Computed values

r²SCAN run on Sc3SiN2 (P63/mmc, hexagonal) finished: average volume per atom = 14 A^3/atom
r²SCAN run on (130)-oriented MgZr8 surface (Cmcm, orthorhombic) finished: vacuum work function = 3.2 eV